Simulation summary

When aqueous-phase [Hg(C2H8N2)2]2+ (roughly tetrahedral, singlet, ligand bound by 4 amine N; ligand, in any protonation state: ethylenediamine) is calculated with B3LYP-D4/C-PCM with no outer waters, the highest harmonic wavenumber is 3567 cm-1.